We ran r2SCAN+rVV10 on BaTaSe3 [P6_3/mmc] and found that its density is 7.06 g/cm³, its energy above competing phases is -8 meV/atom, its cohesive energy is 5.27 eV/atom and its states at Fermi level is 0.25 per eV per atom. We ran r2SCAN+rVV10 on luzonite-type In0.75Ga0.25As [P-43m] and found that its density is 5.56 g/cm³, its energy above competing phases is 15 meV/atom and its cohesive energy is 3.27 eV/atom. We ran r²SCAN on rhombohedral Sb2Te3 [R-3m] and found that its density is 6.08 g/cm³ and its cohesive energy is 2.51 eV/atom. In the lab, Sb2Te3 (R-3m) shows a density of 6.44 g/cm³ (298 K) and a cohesive energy of 2.53 eV per atom (heats of formation). When HoBiSe3 [R3m] is calculated with r2SCAN+rVV10, the density is 7.18 g/cm³ and the energy above competing phases is 35 meV/atom. When pyrochlore La2Zr2O7 is calculated with r2SCAN+rVV10, the density is 6.06 g/cm³, the energy above competing phases is -58 meV/atom and the cohesive energy is 7.50 eV/atom. As measured, it has a density of 6.07 g/cm³ (pyrochlore, single crystal, X-ray density, X-ray diffraction). We ran r²SCAN on HgCd3As2Br2 [Pmma] and found that its density is 5.69 g/cm³, its energy above competing phases is 6 meV/atom and its cohesive energy is 2.00 eV/atom. We ran r2SCAN+rVV10 on Ga2BiP [P-4m2] and found that its density is 6.23 g/cm³, its energy above competing phases is 122 meV/atom, its cohesive energy is 3.17 eV/atom and its states at Fermi level is 0.01 per eV per atom. When Nb2O5 [C2] is calculated with r²SCAN, the density is 5.55 g/cm³, the energy above competing phases is 354 meV/atom and the cohesive energy is 6.40 eV/atom. As measured, Nb2O5 (phase not stated) has a density of 4.55 g/cm³ and a cohesive energy of 6.85 eV per atom (atomization enthalpy at 298 K, from measured heats, thermochemical cycle).